Sr2Zn in I4/mmm by r2SCAN -> phonon-limited basal-plane resistivity at room temperature 23.27 μΩ-cm, phonon-limited resistivity along the c axis at room temperature 19.99 μΩ-cm, λep 0.275, electron MFP at room temperature 10.01 nm